{"formula": "molybdenum atom replacing hafnium in a free-standing 1T-HfSe₂ monolayer", "xc": "rev-vdW-DF2", "most stable charge with Fermi level in mid gap [e]": -1}
{"formula": "Sb adatom on free-standing monolayer h-BN", "xc": "r²SCAN+rVV10", "most stable charge with Fermi level in mid gap [e]": 0.00}
{"formula": "Ni_S in free-standing monolayer 2H-MoS₂", "xc": "dielectric-dependent range-separated hybrid r²SCAN", "most stable charge with Fermi level in mid gap [e]": 0.00, "highest stable charge [e]": 1, "lowest stable charge [e]": -1}
{"formula": "intralayer interstitial Se in free-standing monolayer PtSe₂ (1T phase)", "xc": "HSE06", "remark": "a further charge may be stable", "most stable charge with Fermi level in mid gap [e]": 0.00, "highest stable charge [e]": 1, "lowest stable charge [e]": -1}
{"formula": "substitutional defect O_S in an unsupported GaS sheet one monolayer thick", "xc": "rev-vdW-DF2", "most stable charge with Fermi level in mid gap [e]": 0.00}
{"formula": "substitutional defect Cl_Se in an unsupported InSe sheet one monolayer thick", "xc": "HSE06", "most stable charge with Fermi level in mid gap [e]": 1, "highest stable charge [e]": 1, "lowest stable charge [e]": -1}
{"formula": "Zr substituting for Mo adjacent to V_Se in free-standing monolayer 2H-MoSe₂", "xc": "rev-vdW-DF2", "most stable charge with Fermi level in mid gap [e]": -1}
{"formula": "interstitial N inside the layer in free-standing monolayer 1T-SnSe2", "xc": "r²SCAN+rVV10", "most stable charge with Fermi level in mid gap [e]": 0.00}
{"formula": "Mo substituting for W adjacent to V_S in free-standing monolayer 2H-WS₂", "xc": "dielectric-dependent range-separated hybrid r²SCAN", "most stable charge with Fermi level in mid gap [e]": 0.00, "highest stable charge [e]": 0.00, "lowest stable charge [e]": -1}
{"formula": "selenium atom replacing sulfur in a free-standing 1T-ZrS₂ monolayer", "xc": "rev-vdW-DF2", "most stable charge with Fermi level in mid gap [e]": 0.00}
{"formula": "monolayer phosphorene (free-standing) containing Ti_P", "xc": "r²SCAN+rVV10", "most stable charge with Fermi level in mid gap [e]": 0.00}
{"formula": "Cl replacing one S atom in isolated 1L puckered SnS", "xc": "HSE06", "most stable charge with Fermi level in mid gap [e]": 1, "highest stable charge [e]": 1, "lowest stable charge [e]": -1}
{"formula": "Mo on W's site beside O on Se's site in free-standing monolayer 2H-WSe2", "xc": "dielectric-dependent range-separated hybrid r²SCAN", "most stable charge with Fermi level in mid gap [e]": 0.00, "highest stable charge [e]": 0.00, "lowest stable charge [e]": -1}
{"formula": "Ta substituting for Mo adjacent to V_Te in free-standing monolayer 2H-MoTe₂", "xc": "rev-vdW-DF2", "most stable charge with Fermi level in mid gap [e]": -1}
{"formula": "free-standing single layer of SnO with one O atom missing", "xc": "HSE06", "remark": "a further charge may be stable", "most stable charge with Fermi level in mid gap [e]": 0.00, "highest stable charge [e]": 2, "lowest stable charge [e]": -2}
{"formula": "P_Se in free-standing monolayer Janus 2H-WSSe", "xc": "rev-vdW-DF2", "most stable charge with Fermi level in mid gap [e]": -1}
{"formula": "(CH)_Te in free-standing monolayer GaTe", "xc": "rev-vdW-DF2", "most stable charge with Fermi level in mid gap [e]": -1}
{"formula": "Mo on an outer site of N in free-standing monolayer MoSi2N4", "xc": "HSE06", "most stable charge with Fermi level in mid gap [e]": 0.00, "only stable charge [e]": 0.00}
{"formula": "Ir_Pd in a penta-PdSe₂ single layer without substrate", "xc": "dielectric-dependent range-separated hybrid r²SCAN", "most stable charge with Fermi level in mid gap [e]": 0.00, "highest stable charge [e]": 1, "lowest stable charge [e]": -1}
{"formula": "OH_Se in free-standing monolayer 1T-ZrSe₂", "xc": "HSE06", "most stable charge with Fermi level in mid gap [e]": 1, "highest stable charge [e]": 1, "lowest stable charge [e]": -1}
{"formula": "sulfur atom replacing hafnium in a free-standing 1T-HfS₂ monolayer", "xc": "dielectric-dependent range-separated hybrid r²SCAN", "remark": "a charge is only barely stable", "most stable charge with Fermi level in mid gap [e]": 0.00, "highest stable charge [e]": 2, "lowest stable charge [e]": -2}
{"formula": "O₂_S in free-standing monolayer 1T-PtS₂", "xc": "rev-vdW-DF2", "most stable charge with Fermi level in mid gap [e]": 0.00}
{"formula": "a vacancy of Cl in free-standing monolayer BiOCl", "xc": "dielectric-dependent range-separated hybrid r²SCAN", "most stable charge with Fermi level in mid gap [e]": 1, "highest stable charge [e]": 1, "lowest stable charge [e]": -2}
{"formula": "(O₂)_Se in free-standing monolayer GaSe", "xc": "r²SCAN+rVV10", "most stable charge with Fermi level in mid gap [e]": 0.00}